crystal; symmetry; system; method; remark; result; experiment
ScInO₃; R3c; -; PBEsol0; -; calculated minimum direct band gap 5.062 eV; -
GeSi₂N₄; Pm; -3.6% biaxial strain in the (100) plane, other dimensions held; GFN1-xTB (tight binding); -; calculated minimum direct band gap 4.808 eV; -
B2 RuTi; Pm-3m; -; DFT (PBEsol); -; B0 234 GPa; -
half-Heusler AlLiGe; -; -; MACE-MPA-0 (machine-learned potential); -; lowest zone-center optical phonon frequency (negative if imaginary) 257.7 cm^-1; -
W3MoSe8; Pmm2; -; PBE+D3(BJ); -; atomic volume 19.8 Å³ per atom; -
Ni3Sn3In; Cm; -; SevenNet-0 (machine-learned potential); -; formation energy from the elements -0.23 eV/atom; -
Fe₃Ge; Pm-3m; -; DFT (PBE); -; net magnetic moment μ 1.57 μB/atom; saturation moment per atom = 1.65 μB (cubic L1_2 (ε1), 0 K)
ordered Ga₀.₅In₁.₅O₃; R-3; -; DFT (r2SCAN); -; "polycrystalline shear modulus in the Voigt-Reuss-Hill approximation 70.49 GPa; E_VRH 182.1 GPa; elastic modulus C11 304.6 GPa; elastic modulus C12 135.4 GPa; elastic modulus C13 79.11 GPa"; -
Nb₂LaKO₆; P4/mmm; -; DFT (r2SCAN); -; density of states within about 0.2 eV of the Fermi energy 0.291 states/eV per atom; -
ordered Si₀.₅Ge₀.₅; Ama2; +2% uniaxial strain along [010]; Tersoff (force field); -; "elastic strain energy 2.800 meV atom⁻¹; uniaxial stress (+ tensile, − compressive) 2.129 GPa"; -
WVS₂Se₂; -; two-dimensional crystal; WC; -; density of states within about 0.2 eV of the Fermi energy 0.471 states/eV per atom; -
Al₂GaAsSb₂; Imm2; -; DFT (PBE); doubtful: it includes the strain energy of another functional's geometry; formation energy from the elements -0.23 eV/atom; -